Calculated properties

Q: What does GGA-PBEsol give for a neutral As monovacancy (VAs) (site 6 of 7) in Ga$_4$B$_3$As$_7$ [Cm] (supercell of 42 atoms)?
A: The calculated energy gap between occupied and unoccupied states is 0.000 eV.

Q: What does GGA-PBEsol give for Sr$_2$PdNi$_3$As$_4$ [P-4m2]?
A: The B$_0$ is 106 GPa.

Q: What does GGA-PBEsol give for an In substitutional on Al (InAl) (site 1 of 2) in PuAl$_3$ [R-3m] (3.7% In doping) (remark: not the ground state)?
A: The unit-cell parameter a is 6.072 Å, the length of lattice vector c is 21.33 Å, the mean dopant–neighbour distance over the 12 closest atoms is 3.029 Å and the lattice volume change on a per-atom basis is 1.130 %.

Task: estimate the HISS result for the (010) facet of KTlCdSnTe$_4$ [I222] (4.2 Å thick film).
Answer: E$_{vac}$ − E$_{VBM}$ 6.05 eV

Q: What does r2SCAN+SOC give for a neutral Ru monovacancy (VRu) in Ta$_2$NbRu [Fm-3m] (supercell of 32 atoms)?
A: The electronic DOS in a window of about ±0.4 eV centered on the Fermi energy is 0.770 states/eV per atom.

Task: estimate the DFT-LDA result for a N substitutional on O (NO) in Ti$_6$CO$_2$ [P-31m] (substitution level 1/6).
Answer: electronic DOS in a window of about ±0.4 eV centered on the Fermi energy 0.866 states/eV per atom

Q: What does HSE give for a slab model of the (110) surface of AuAg$_4$ (roughly 9 Å in thickness, a {210} face of the cubic parent, outermost silver substituted with palladium)?
A: The calculated band gap is 0.00 eV.

Task: estimate the HSEsol result for the (0001) facet of D019 Co$_3$Pt [P6$_3$/mmc] (8.2 Å thick film).
Answer: largest on-site spin moment 2.269 μ_B

Task: estimate the r²SCAN result for a neutral Sc monovacancy (VSc) in LuScB$_2$O$_6$ [R-3] (supercell of 40 atoms).
Answer: total magnetic moment per cell 3 μ_B and largest on-site spin moment 0.228 μ_B

Task: estimate the r²SCAN result for a Zr substitutional on Ta (ZrTa) in TaCo$_2$Cu [P4/mmm] (substitution level 1/8).
Answer: unit-cell parameter a 3.804 Å, length of lattice vector c 3.356 Å, mean dopant–neighbour distance over the 12 closest atoms 2.624 Å and lattice volume change on a per-atom basis 0.772 %

Task: estimate the HSE result for a neutral H interstitial in Pd14AuBi [P4/mmm] (32-atom cell).
Answer: electronic DOS in a window of about ±0.4 eV centered on the Fermi energy 0.880 states/eV per atom

Q: What does r²SCAN give for the (010) facet of Ti$_2$PtAl$_3$ [Cmmm] (12.0 Å thick film)?
A: The mean nearest-neighbor separation is 2.722 Å, the film thickness measured between the outermost atomic centers is 9.950 Å and the shortest interatomic distance is 2.680 Å.